| Formula | System | Method | Zr-O distance (bond to the leaving group) [Å] | Magnitude of the imaginary frequency [cm-1] | Zr-F distance (forming bond) [Å] | Angle between the forming bond and the bond to the leaving group [degrees] |
|---|---|---|---|---|---|---|
| second transition state of HF2⁻-induced Zr-O bond cleavage, with NH4⁺ present, in the ZrO2 cluster model Zr(OH)3-OZr(OH)3 in aqueous solution | 3 further explicit waters, etchant at 1 mol/L, its parts already together, a path on which the metal first binds the new group; at this point: Zr-F forms and Zr-O breaks | B3LYP-D4/C-PCM | 1.952 | 99 | 2.825 | 73 |